With LDA, we obtain for Ga4TeSe3 [No. 156] an energy relative to the P-3m1 order with 17% unlike pairs of -0.117 meV/atom and a hole mass (harmonic mean over directions) of 0.156 m_e.